{"compound": "rhombohedral YOF", "space_group": "R-3m, #166", "system": "Re substituting for Y (Re_Y), atoms exchanged with reservoirs of the pure elements", "method": "rev-vdW-DF2 with HSE06 band edges", "remark": "not checked against measurements", "formation energy with Fermi level in mid gap [eV]": 9.11, "most stable charge with Fermi level in mid gap [e]": 2}
{"compound": "c-BAs", "system": "Pd interstitial (Pd_i), atoms exchanged with reservoirs of the pure elements", "method": "hybrid DFT (HSE06)", "remark": "a lower state may be missing; a hybrid suits this metal reservoir poorly; not checked against measurements", "formation energy with Fermi level in mid gap [eV]": 4.06, "most stable charge with Fermi level in mid gap [e]": 0.00, "formation energy with Fermi level at valence band top (charge 0) [eV]": 4.06}
{"compound": "stibnite Sb2S3", "space_group": "Pnma", "system": "interstitial Zn, with the pure elements as reservoirs", "method": "rev-vdW-DF2 with HSE06 band edges", "remark": "a lower state may be missing; not checked against measurements", "formation energy with Fermi level in mid gap [eV]": -0.41, "most stable charge with Fermi level in mid gap [e]": 2}
{"compound": "wurtzite BeO", "system": "Pt interstitial (Pt_i), atoms exchanged with reservoirs of the pure elements", "method": "r2SCAN with HSE06 band edges", "remark": "a lower state may be missing; not checked against measurements", "formation energy with Fermi level in mid gap [eV]": 11.91, "most stable charge with Fermi level in mid gap [e]": 0.00}
{"compound": "rhombohedral LaAlO3", "space_group": "R-3c", "system": "Gd on Al's site, with the pure elements as reservoirs", "method": "hybrid DFT (HSE06)", "remark": "the guest's 4f shell is frozen; not checked against measurements", "formation energy with Fermi level in mid gap [eV]": 2.81, "most stable charge with Fermi level in mid gap [e]": 0.00, "formation energy with Fermi level at valence band top (charge +1) [eV]": 2.40, "formation energy with Fermi level at valence band top (charge 0) [eV]": 2.81}
{"compound": "ferroelectric LiTaO3", "system": "Er substituting for Li (Er_Li), atoms exchanged with reservoirs of the pure elements", "method": "hybrid DFT (HSE06)", "remark": "the guest's 4f shell is frozen; not checked against measurements", "formation energy with Fermi level in mid gap [eV]": -4.12, "most stable charge with Fermi level in mid gap [e]": 2, "formation energy with Fermi level at valence band top (charge +2) [eV]": -9.55}
{"compound": "luzonite Ga3AlAs4", "system": "Ru substituting for Ga (Ru_Ga), ordered alloy, chemical potentials referenced to the elemental phases", "method": "r2SCAN with HSE06 band edges", "remark": "not checked against measurements", "formation energy with Fermi level in mid gap [eV]": 2.39, "most stable charge with Fermi level in mid gap [e]": 0.00}
{"compound": "cubic Mg3CdTe4", "space_group": "P-43m, #215", "system": "F interstitial (F_i), ordered alloy, chemical potentials referenced to the elemental phases", "method": "hybrid DFT (HSE06)", "remark": "a lower state may be missing; not checked against measurements", "formation energy with Fermi level in mid gap [eV]": -3.53, "most stable charge with Fermi level in mid gap [e]": -1, "formation energy with Fermi level at valence band top (charge +1) [eV]": -3.21, "formation energy with Fermi level at valence band top (charge -1) [eV]": -2.16}
{"compound": "rhombohedral Bi2Se3", "space_group": "R-3m, #166", "system": "Nb substituting for Bi (Nb_Bi), atoms exchanged with reservoirs of the pure elements", "method": "r2SCAN+rVV10 with HSE06 band edges", "remark": "not checked against measurements", "formation energy with Fermi level in mid gap [eV]": -0.98, "most stable charge with Fermi level in mid gap [e]": 2}
{"compound": "tetragonal ZrSiO4", "space_group": "I4_1/amd, #141", "system": "Ag substituting for Si (Ag_Si), atoms exchanged with reservoirs of the pure elements", "method": "hybrid DFT (HSE06)", "remark": "not checked against measurements", "formation energy with Fermi level in mid gap [eV]": 11.41, "most stable charge with Fermi level in mid gap [e]": -2, "formation energy with Fermi level at valence band top (charge +2) [eV]": 10.52, "formation energy with Fermi level at valence band top (charge +1) [eV]": 11.82, "formation energy with Fermi level at valence band top (charge -1) [eV]": 15.08, "formation energy with Fermi level at valence band top (charge -2) [eV]": 17.87}
{"compound": "zinc-blende ZnS", "system": "Ba substituting for Zn (Ba_Zn), atoms exchanged with reservoirs of the pure elements", "method": "r2SCAN with HSE06 band edges", "remark": "not converged with the cell's size; not checked against measurements", "formation energy with Fermi level in mid gap [eV]": -0.42, "most stable charge with Fermi level in mid gap [e]": 0.00}
{"compound": "3R-MoS2", "space_group": "R3m", "system": "Au on Mo's site, with the pure elements as reservoirs", "method": "r2SCAN+rVV10 with HSE06 band edges", "remark": "not checked against measurements", "formation energy with Fermi level in mid gap [eV]": 7.09, "most stable charge with Fermi level in mid gap [e]": -1}
{"compound": "triclinic Ge4SeS3", "space_group": "P-1, #2", "system": "P substituting for Se (P_Se), ordered alloy, chemical potentials referenced to the elemental phases", "method": "rev-vdW-DF2 with HSE06 band edges", "remark": "not checked against measurements", "formation energy with Fermi level in mid gap [eV]": 0.82, "most stable charge with Fermi level in mid gap [e]": -1}
{"compound": "1T-HfS2", "system": "Ni substituting for Hf (Ni_Hf), atoms exchanged with reservoirs of the pure elements", "method": "rev-vdW-DF2 with HSE06 band edges", "remark": "not checked against measurements", "formation energy with Fermi level in mid gap [eV]": 5.20, "most stable charge with Fermi level in mid gap [e]": 0.00}
{"compound": "triclinic Ge4Se3S", "space_group": "P-1, #2", "system": "Cd substituting for Ge (Cd_Ge), ordered alloy, site 2i, nearest neighbors S ×1 and Se ×2, mean distance 2.53 Å, μ set to pure-element values", "method": "r2SCAN+rVV10 with HSE06 band edges", "remark": "not checked against measurements", "formation energy with Fermi level in mid gap [eV]": -0.44, "most stable charge with Fermi level in mid gap [e]": 0.00}
{"compound": "wurtzite CdS", "space_group": "P63mc", "system": "vanadium (V, which isn't a vacancy) on Cd's site, with the pure elements as reservoirs", "method": "rev-vdW-DF2 with HSE06 band edges", "remark": "not checked against measurements", "formation energy with Fermi level in mid gap [eV]": -0.13, "most stable charge with Fermi level in mid gap [e]": 1}
{"compound": "Al2SbAs", "space_group": "P-4m2", "system": "Mo on Al's site, an ordered alloy, with the pure elements as reservoirs", "method": "rev-vdW-DF2 with HSE06 band edges", "remark": "not checked against measurements", "formation energy with Fermi level in mid gap [eV]": 3.17, "most stable charge with Fermi level in mid gap [e]": 1}
{"compound": "monoclinic ScAl7N8", "space_group": "Cm, #8", "system": "Pb substituting for Sc (Pb_Sc), ordered alloy, chemical potentials referenced to the elemental phases", "method": "hybrid DFT (HSE06)", "remark": "a hybrid suits this metal reservoir poorly; not checked against measurements", "formation energy with Fermi level in mid gap [eV]": 6.29, "most stable charge with Fermi level in mid gap [e]": 1, "formation energy with Fermi level at valence band top (charge +1) [eV]": 3.62, "formation energy with Fermi level at valence band top (charge 0) [eV]": 7.39, "formation energy with Fermi level at valence band top (charge -1) [eV]": 11.18}
{"compound": "tetragonal MgZnSe2", "space_group": "P-4m2, #115", "system": "Ru substituting for Zn (Ru_Zn), ordered alloy, chemical potentials referenced to the elemental phases", "method": "rev-vdW-DF2 with HSE06 band edges", "remark": "not checked against measurements", "formation energy with Fermi level in mid gap [eV]": 3.77, "most stable charge with Fermi level in mid gap [e]": 1}
{"compound": "cubic AlSb", "space_group": "F-43m, #216", "system": "K interstitial (K_i), atoms exchanged with reservoirs of the pure elements", "method": "rev-vdW-DF2 with HSE06 band edges", "remark": "a lower state may be missing; not checked against measurements", "formation energy with Fermi level in mid gap [eV]": 1.37, "most stable charge with Fermi level in mid gap [e]": 1}
{"compound": "monoclinic Al7BN8", "space_group": "Cm, #8", "system": "Sc substituting for B (Sc_B), ordered alloy, chemical potentials referenced to the elemental phases", "method": "r2SCAN with HSE06 band edges", "remark": "not converged with the cell's size; not checked against measurements", "formation energy with Fermi level in mid gap [eV]": -3.16, "most stable charge with Fermi level in mid gap [e]": 0.00}
{"compound": "rhombohedral Bi2Te3", "space_group": "R-3m, #166", "system": "Mo substituting for Bi (Mo_Bi), atoms exchanged with reservoirs of the pure elements", "method": "rev-vdW-DF2 with HSE06 band edges", "remark": "not checked against measurements", "formation energy with Fermi level in mid gap [eV]": 1.59, "most stable charge with Fermi level in mid gap [e]": 0.00}
{"compound": "B-Nb2O5", "space_group": "C2/c", "system": "Br on O's site, on the 4e site with 2 Nb neighbours at a mean 1.93 Å, with the pure elements as reservoirs", "method": "r2SCAN with HSE06 band edges", "remark": "not checked against measurements", "formation energy with Fermi level in mid gap [eV]": 2.75, "most stable charge with Fermi level in mid gap [e]": 1}
{"compound": "tetragonal GaAlSb2", "space_group": "P-4m2, #115", "system": "Gd substituting for Al (Gd_Al), ordered alloy, chemical potentials referenced to the elemental phases", "method": "hybrid DFT (HSE06)", "remark": "the guest's 4f shell is frozen; not checked against measurements", "formation energy with Fermi level in mid gap [eV]": 0.30, "most stable charge with Fermi level in mid gap [e]": 0.00, "formation energy with Fermi level at valence band top (charge 0) [eV]": 0.30}